{"formula": "orthorhombic beryllium silicon nitride", "case": "(010)-plane biaxial strain: -1.5%, cell clamped out of plane", "xc": "DFT (PBEsol)", "hole mass (harmonic mean over directions) [m_e]": 0.760, "energy relative to the unstrained cell [meV/atom]": 7.302, "mean in-plane stress, positive in tension [GPa]": -9.350}
{"formula": "ordered RbI1.5Br0.5", "sg": "C2/m", "xc": "DFT (PBEsol)", "remark": "doubtful", "hole mass (harmonic mean over directions) [m_e]": 1.370}
{"formula": "Al4TeSe2S", "sg": "P3m1", "xc": "r²SCAN+D3(BJ)", "hole mass (harmonic mean over directions) [m_e]": 0.320}
{"formula": "Mg2CdHg3O6 (magnesium cadmium mercury oxide)", "sg": "C2/m", "xc": "DFT (r2SCAN)", "hole mass (harmonic mean over directions) [m_e]": 1.630, "shear modulus (Hill average) [GPa]": 23.39, "Young's modulus (Hill average) [GPa]": 65.16, "Poisson's ratio (Hill average)": 0.393, "longitudinal speed of sound in a polycrystal [km/s]": 3.990}
{"formula": "CaH2Te2", "sg": "P-3m1", "xc": "MS1", "hole mass (harmonic mean over directions) [m_e]": 0.623}
{"formula": "NiN4H6O4", "sg": "C2/m", "xc": "DFT-LDA", "remark": "doubtful", "hole mass (harmonic mean over directions) [m_e]": 6.147}
{"formula": "Ta2NbSbO10", "sg": "Pm", "case": "(010) biaxial strain, ε = +1.5%", "xc": "DFT (PBEsol)", "remark": "doubtful", "hole mass (harmonic mean over directions) [m_e]": 5.007}
{"formula": "Li2TlICl2", "sg": "I-42m", "xc": "DFT-LDA", "hole mass (harmonic mean over directions) [m_e]": 1.047}
{"formula": "Hf2ZrS5Se", "sg": "P3m1", "xc": "r²SCAN+D3(BJ)", "hole mass (harmonic mean over directions) [m_e]": 0.334, "median energy of the optical transitions [eV]": 4.609}
{"formula": "NaLaTl2I6 (sodium lanthanum thallium iodide)", "sg": "R3", "xc": "LDA+U", "hole mass (harmonic mean over directions) [m_e]": 1.448}
{"formula": "CH3N3O2S", "sg": "P-1", "case": "uniaxially strained by +1% along [001]", "xc": "DFT-LDA", "hole mass (harmonic mean over directions) [m_e]": 4.870}
{"formula": "SrSnO3", "sg": "Imma", "case": "+1.2% uniaxial strain along [010]", "xc": "GLLB-SC", "remark": "doubtful", "hole mass (harmonic mean over directions) [m_e]": 1.890}